Simulation summary

## YSc2SiC (P4/mmm)
r2SCAN results
spectral extent of optical hyperbolicity: 0.00 eV
mean interband ε″ (800–2500 nm): 11

## CrFe2PtN (P4/mmm)
r2SCAN results
spectral extent of optical hyperbolicity: 0.00 eV
mean interband ε″ (800–2500 nm): 41

## Ni2SnBi (Pmmn)
r2SCAN results
spectral extent of optical hyperbolicity: 0.00 eV
mean interband ε″ (800–2500 nm): 39

## Cu2Au3Al2 (Immm)
r2SCAN results
spectral extent of optical hyperbolicity: 0.00 eV
mean interband ε″ (800–2500 nm): 31

## BaPtBiSb (Cmcm)
r²SCAN+rVV10 results
spectral extent of optical hyperbolicity: 0.00 eV
mean interband ε″ (800–2500 nm): 28

## Mg2Pt3CuSi4 (P-4m2)
r2SCAN results
spectral extent of optical hyperbolicity: 0.00 eV
mean interband ε″ (800–2500 nm): 37

## ScMgHfAg (P4mm)
r2SCAN results
spectral extent of optical hyperbolicity: 0.00 eV
mean interband ε″ (800–2500 nm): 37

## ScAu2Zn2 (P21/m)
r2SCAN results
spectral extent of optical hyperbolicity: 0.00 eV
mean interband ε″ (800–2500 nm): 43

## CaCo2B2N (I4/mmm)
r2SCAN results
spectral extent of optical hyperbolicity: 0.00 eV
mean interband ε″ (800–2500 nm): 24

## BaAg2Zn3 (C2/m)
r2SCAN results
spectral extent of optical hyperbolicity: 0.00 eV
mean interband ε″ (800–2500 nm): 46

## CaMgPt2P2 (Pmc21)
r2SCAN results
spectral extent of optical hyperbolicity: 0.28 eV
mean interband ε″ (800–2500 nm): 5.5

## Ca2Pd6P3 (P-62m)
r2SCAN results
spectral extent of optical hyperbolicity: 0.00 eV
mean interband ε″ (800–2500 nm): 30

## CuZn (C2/m)
r2SCAN results
spectral extent of optical hyperbolicity: 0.00 eV
mean interband ε″ (800–2500 nm): 10

## SrIr3Al2 (P6/mmm)
r2SCAN results
spectral extent of optical hyperbolicity: 0.00 eV
mean interband ε″ (800–2500 nm): 40

## Ba4ZnIn3 (P4/mmm)
r2SCAN results
spectral extent of optical hyperbolicity: 0.00 eV
mean interband ε″ (800–2500 nm): 26

## SrMg2Au2In (P-3m1)
r2SCAN results
spectral extent of optical hyperbolicity: 0.00 eV
mean interband ε″ (800–2500 nm): 36